Simulation summary

MS1 predicts that LiGeBiSe3 [Cm, #8] (remark: doubtful: it includes the strain energy of another functional's geometry) has an energy relative to the P3m1 ordering with 33% unlike pairs of 5.603 meV/atom.

LDA gives FeCoRuGe (iron cobalt ruthenium germanide) [P3m1, #156] (ordered, space group P3m1, 67% unlike pairs) (remark: doubtful: it includes the strain energy of another functional's geometry) an energy relative to the P3m1 ordering with 33% unlike pairs of -0.924 meV/atom.